- MoI4 [Cmc2_1]: RPBE//rev-vdW-DF2 (remark: not checked against measurements; open d shells are described poorly without a U) Gibbs formation energy at 200 °C under 1 bar I2, from solid Mo, harmonic phonons 0.203 eV per atom, Gibbs formation energy at 300 °C under 1 bar I2, from solid Mo, harmonic phonons 0.265 eV per atom, Gibbs formation energy at 400 °C under 1 bar I2, from solid Mo, harmonic phonons 0.327 eV per atom